We ran ωB97M-V//ωB97X-D3(BJ) on gaseous AsH(NHMe) (name: hydrido(methylamido)arsenic) (remark: not checked against measurements) and found that its adiabatic electron affinity is 0.85 eV.